According to hybrid DFT (HSE06), a neutral selenium vacancy (site 2 of 3) in Ta2PdSe6 in C2/m, monoclinic (27-atom simulation cell, with respect to the elemental phases) (remark: doubtful: it includes the strain energy of another functional's geometry) has an energy of formation of 2.28 eV.
According to r2SCAN+D3(BJ), a free-standing 2D crystal of NbSn3S8 in P2/m, monoclinic (2-layer) (remark: doubtful: the cells may differ in a second way, such as a distortion that only some of them made, so their differences needn't come from the stated change) has a near-Fermi-level density of states (DOS, window half-width ≈ 0.2 eV) of 0.172 states/eV per atom.
According to hybrid DFT (HSE06), Ta4Mn5NbNi2 in C2/m, monoclinic has a calculated Eg of 0.00 eV.
At the rev-vdW-DF2 level, a neutral tungsten vacancy (next to 3 S and 3 Te) in W2SSeTe2 in P3m1, trigonal (24 atoms per supercell) shows a calculated E_LUMO − E_HOMO of 0.000 eV.